First-principles data

Mo at the Zn position (MoZn) in ordered Mg0.5Zn0.5Se [No. 115] (alloy with ordered site occupancies) was studied in r2SCAN+rVV10 with HSE06 band edges, where its zero-phonon line for hole capture in charge state 0 equals 1.75 eV, its Franck–Condon relaxation energy on hole trapping by the 0 charge state equals 0.45 eV, its mean energy of the phonons coupled to hole capture by a centre of charge 0 equals 25 meV, its lower limit of the Huang-Rhys parameter for hole capture at q = 0 equals 18.1, its classical hole capture barrier (q = 0) equals 0.95 eV and its emission linewidth at 300 K for hole capture by the 0 charge state equals 0.37 eV. Within r2SCAN+rVV10, the band of the O-H stretch of OH bonded to Hf (the highest in wavenumber of 3 such; one mode per cell) at the reacting site before the step Hf-O-H* + Zr(NMe2)4 → Hf-O-Zr(NMe2)3* + HNMe2 (earlier: HfCl4 binds at O-H and loses Cl as HCl, then H2O replaces the grafted group's Cl with OH, releasing HCl (three times)) on low-cristobalite SiO2(101) (single-silanol coverage: 4.9 nm⁻²) (1.6 nm² per periodic cell) is found to have an avg. bond length (stretching bonds) of 0.954 Å and a longitudinal Cartesian force constant between the bonded atoms of 53.3 eV/Å². Within DD-PBE0, a V_O filled by one H in amorphous In-Sn-O, In:Sn = 1:1 (5 sampled electron trap sites, EF at the CBM) (remark: a learned potential made the glass; not checked against measurements) is found to have a percentage of sites whose stable charge state is +1 of 100 %. Within r2SCAN ΔSCF, an O atom (neighbours In at 2.17 Å (which has 6 O), In at 2.17 Å (6 O), In at 2.24 Å (6 O), In at 2.30 Å (5 O); 2.86 Å from the defect) at an O vacancy with one H 2.1 Å away (charge -1; as H on metal; the missing O was bonded to 3 In; the metals nearest to the vacant site are In at 1.7 Å, In at 1.8 Å, In at 2.2 Å, In at 3.6 Å and In at 3.9 Å) in amorphous indium zinc oxide with an atomic In:Zn ratio of 5:1 (remark: not checked against measurements; a learned potential made the glass; the structure isn't a minimum in HSE06; metals trap two of the electrons, and in HSE06 such forms are almost never as stable as charge +1; without the cell's charged background, about 0.2 eV higher per unit of positive charge) is found to have a ΔEB(O 1s) with respect to the pristine-film O average of -0.19 eV. An O atom (bonded to 1 In, 1 Ga and 2 Zn; 2.71 Å from the defect) at an O vacancy holding two H (charge +2; as one H on metal and a hydroxyl; the missing O was bonded to 3 In and 1 Zn; nearest metals In at 2.0 Å, Zn at 2.3 Å, In at 2.4 Å, In at 2.8 Å and Zn at 2.8 Å) in amorphous indium gallium zinc oxide with an atomic ratio of In:Ga:Zn = 2:1:3 was studied in HSE06 on r2SCAN geometries (remark: such values missed their lab check; a learned potential made the glass), where its oxygen-17 quadrupolar coupling C_Q equals 2.38 MHz. Within r2SCAN+rVV10, initially clean Ag(111) after adsorption of 13.9 Br atoms per nm² (0.86 nm² slab cell) (remark: a rebuilt layer, which a real surface needn't reach) is found to have a mean Bader charge of added Br bonded to 3 Ag of -0.45 e and a mean Br-Ag bond length for added Br bonded to 3 Ag of 2.669 Å. Within LAK on r2SCAN geometries, an In atom (bonded to 5 O; 2.72 Å from the defect) at interstitial H (charge -1; as a hydroxyl; nearest metals Zn at 2.5 Å, Zn at 2.6 Å, Zn at 2.6 Å, Zn at 2.6 Å and In at 2.7 Å) in amorphous indium gallium zinc oxide with an atomic ratio of In:Ga:Zn = 1:1:2 (remark: such values missed their lab check, which had only other elements; a learned potential made the glass; it may ionize in a larger cell; metals trap two of the electrons, and in HSE06 such forms are almost never as stable as charge +1; includes a lasting rearrangement of the glass) is found to have a ¹¹⁵In quadrupolar coupling constant C_Q of 249 MHz. A Si dangling bond (backed by three Si, a model of the Pb1 centre) with added CH3 (charge 0; 0.5 Å into the amorphous SiO2 from the interface; nearest its centre are C at 0.1 Å, H at 1.1 Å and H at 1.1 Å) in a stack of Si(001) with an overlayer of SiO2 was studied in PBEsol on HSE06 geometries (remark: atoms' shifts narrowly missed their lab check; one small model of the interface), where its initial-state contribution to the defect-induced Si 2p binding-energy shift of an atom 1.7 Å from the defect's center equals -0.12 eV, its initial-state contribution to the defect-induced O 1s binding-energy shift of an atom 3.1 Å from the defect's center equals 0.02 eV, its initial-state contribution to the defect-induced Si 2p binding-energy shift of an atom 3.1 Å from the defect's center equals -0.17 eV, its initial-state ΔBE(O 1s) due to the defect (avg. of 2 atoms, 3.2 Å from defect center) equals 0.03 eV, its initial-state contribution to the defect-induced O 1s binding-energy shift of an atom 3.4 Å from the defect's center equals 0.04 eV and its change in Si 2p binding energy on introducing the defect (initial-state model, single atom, lower in value of 2 kinds of site 3.4 Å from the defect centre) equals -0.06 eV. The etch step (*Si)(*SiH)2Si• + CF3I(g) → (*Si)(*SiH)2SiI + CF3(g) (the dangling bond taking I from CF3I) on slab of Si(110) whose top-layer atoms are each capped with one H (A_cell = 1.25 nm²) was studied in r2SCAN+rVV10 (remark: the saddle may be that of another motion), where its Si-I distance at the transition state (a bond that the reaction forms) equals 3.87 Å and its iodine–carbon separation in the transition state for the bond that breaks equals 2.16 Å. Within PBE0-D3(BJ)//ωB97X-D3(BJ), the gas-phase oxidative addition RhH(CO)3 + SiHCl3 → RhH2(SiCl3)(CO)3 (remark: the same calculation in ωB97M-V missed its lab check on transition metals' reaction enthalpies) is found to have a ΔrH(298 K) of -73.6 kJ mol⁻¹. Within r2SCAN meta-GGA, Ru at the Σ7 (321)[-111] symmetric tilt grain boundary in fcc Rh (one solute atom per 0.81 nm²) (remark: only its sign was checked against measurements; the host has moments that may be an artifact) is found to have a change in Griffith work of interfacial separation per solute atom (Rice-Wang, negative if embrittling), solute at the energetically preferred site on either fracture surface of -0.01 eV and a ΔW_sep per unit area with the solute on its preferred fracture surface, at the most stable site of 0.00 J/m². Dissolved Si in Hf [P63/mmc] was studied in PBEsol on r2SCAN geometries (remark: the same calculation in r2SCAN missed its lab check on differences between solutes), where its equilibrium Ea for diffusion via vacancies, from the ground-state site equals 3.36 eV. interstitial hydrogen close to the interface between HfO2 and GaN(0001) (in GaN, 2.5 Å from the Ga-face GaN(0001)/HfO2 interface (no. 1), bonded to 1 N for q = +1 and 3 Ga for q = -1) was studied in HSE06 hybrid DFT (remark: one site in one model; shallow levels aren't counted), where its stable charge state at the VBM of GaN equals 1 e and its stable charge state at the CBM of GaN equals -1 e. S dopant on the P sublattice at the In-core Lomer dislocation (pure edge) in InP [No. 216] (Burgers vector 1/2⟨110⟩, line along ⟨110⟩, glide plane (001), core structure: 5/7 ring, one defect per 16.7 Å of line) was studied in r2SCAN meta-GGA (remark: the crystal between the cell's cores is strongly sheared), where its S nearest-neighbour distance at the dislocation core (q = +1) equals 2.52 Å, its Löwdin atomic charge of S at the dislocation core (defect charge state +1) equals -0.26 e, its distance r from the core center, most stable site, charge state +1 equals 3.9 Å and its excess Voronoi volume of its most stable site in the clean dislocation core, for charge state +1 equals -5.5 %. A F–Sr defect pair (FO–SrHf) in monoclinic HfO2 (charge 0, spin 1/2, on the O site with 3 Hf at a mean 2.08 Å, about C1 symmetry, nucleus: Hf with 7 O at 2.02 to 2.43 Å, 2.03 Å from the atom with the most spin) was studied in PBEsol on HSE06 geometries (remark: this charge is never the stable one; the isotropic part lacks core polarization), where its isotropic hyperfine coupling constant of ¹⁷⁷Hf equals -17.0 MHz and its ¹⁷⁷Hf anisotropic hyperfine parameter b (A∥ = a + 2b) equals -0.73 MHz. Within PBEsol ΔSCF on r2SCAN+rVV10 geometries, a surface Co atom (bonded to 9 Co, and to S of the adsorbate; 0.1 Å above the adsorbate-free surface's top heavy atom; one of 3 alike) beside reacted SF4 (split into F2S (on Co) and 2 × F (on Co)) on adsorbate-free Co(0001) (areal coverage of 1.19 per square nanometer) (remark: its lab check passed, but had no case like this; other products may be lower; about the mean of a spin-split line) is found to have a ΔEB(Co 2p3/2) relative to the substrate line of 0.04 eV. Within r2SCAN with HSE06 band edges, Re on Zr's site in HfZrO4 [Cmmm] is found to have a ZPL energy for electron capture by the +1 charge state of 2.82 eV, a Franck–Condon shift for electron capture at charge +1 of 0.94 eV, an average phonon energy for electron capture in charge state +1 of 81 meV, a lower-bound Huang-Rhys factor for capture of an electron by the defect with charge +1 of 11.5, a classical barrier for nonradiative electron capture in the +1 charge state of 0.95 eV and an emission linewidth at 300 K for electron capture by the +1 charge state of 0.68 eV. Within r2SCAN meta-GGA, an In atom (bonded to 6 O; 3.95 Å from the defect) at an O vacancy (charge 0; the missing O was bonded to 2 In and 1 Ga; nearest metals In at 1.4 Å, Ga at 1.8 Å, In at 2.9 Å, In at 3.3 Å and Zn at 3.5 Å) in amorphous In-Ga-Zn oxide (In:Ga:Zn = 3:1:1) (remark: not checked against measurements; a learned potential made the glass; includes a lasting rearrangement of the glass; with the core hole its sign may differ) is found to have a ΔEB(In 1s, initial state) with respect to the pristine-film In average of 0.44 eV and an In 1s binding energy shift without final-state effects, relative to the same atom in the absence of the defect of -0.01 eV. Within ωB97M-V/SMD//B3LYP-D4, the wet-etch step in which aqueous HF2⁻ breaks the Ge-Si bond of the SiGe cluster model GeH2F-SiH3 (3 extra explicit H2O, [etchant] = 1 M, associative pathway) (remark: this method missed its lab check; rough, as its top isn't a saddle; ωB97M-V's barriers for Ge and SiGe are far above those from measured etch rates) is found to have a ΔG‡ at 25 °C (maximum rise in G from the reactants or any prior minimum) of 150.2 kJ mol⁻¹, a log10 of the per-bond transition state theory rate in s⁻¹ at 25 °C in 1 M etchant of -13.5 and a decimal logarithm of the second-order Eyring rate coefficient per bond in dm³ mol⁻¹ s⁻¹ at 25 °C and infinite dilution of -13.5. Within r2SCAN on HSE06 geometries, Ag at the Si position (AgSi) in zinc blende SiC (3C polytype, charge -2, spin 1/2, about C3v symmetry, nucleus: Si with 4 C at 1.82 to 1.90 Å, 4.97 Å from the atom with the most spin, mean of 3 alike) (remark: the isotropic part lacks core polarization) is found to have a ²⁹Si Fermi contact term of -3.26 MHz and a b(²⁹Si) (A∥ = a + 2b) of -0.85 MHz. One triplet O2 molecule in a-SiOₓ (x = 1.75, Si40O70 model) (lowest-energy site in one cell, centered 2.97 Å from the nearest atom of the pristine glass, shortest O–O contact 3.02 Å) was studied in r2SCAN on r2SCAN+rVV10 geometries (remark: not checked against measurements; the glass is a bond-switching model; the search can miss sites where the gas takes an electron or reacts), where its ΔE_sol (free gas → dissolved state, negative if exothermic) equals -0.09 eV. Within HSE06 hybrid DFT, vacancy-compensated Y-doped Pca2₁ Hf0.75Zr0.25O2, Y on 12.5% of cation sites and vacancies on 3.12% of O sites (fully relaxed Hf21Zr7Y4O62 supercell, one special quasi-random structure) (remark: not checked against measurements) is found to have a bulk modulus (Voigt–Reuss–Hill average) of 203 GPa and a Hill average of the shear modulus, μH of 92 GPa. gaseous FeCp(SiH3)(CO)2 (name: dicarbonyl(cyclopentadienyl)(silyl)iron) was studied in G0W0@ωB97X-D3(BJ)//ωB97X-D3(BJ) (remark: not checked against measurements), where its vertical ionization energy from occupied level 1 (counted from the HOMO, degenerate levels as one) equals 8.4 eV, its vertical ionization energy from occupied level 2 (counted from the HOMO, degenerate levels as one) equals 8.4 eV, its vertical ionization energy from occupied level 3 (counted from the HOMO, degenerate levels as one) equals 8.9 eV, its vertical ionization energy from occupied level 4 (counted from the HOMO, degenerate levels as one) equals 9.2 eV, its vertical ionization energy from occupied level 5 (counted from the HOMO, degenerate levels as one) equals 10.0 eV and its vertical ionization energy from occupied level 6 (counted from the HOMO, degenerate levels as one) equals 10.0 eV. the electron-induced cleavage of a free WCl4(OH) molecule into neutral WCl4, the OH⁺ fragment ion and 2 outgoing electrons was studied in CCSD(T)//ωB97X-D3(BJ) (remark: not checked against measurements), where its 0 K thermochemical threshold energy equals 16.46 eV.